r²SCAN with HSE06 band edges predicts that O on N's site in Al7BN8 in Cm (site 2a at 0.42 0 0.67, in the growth that favours it most) (remark: further charges may be stable) has a formation energy with Fermi level at valence band top (charge +1) of -3.25 eV.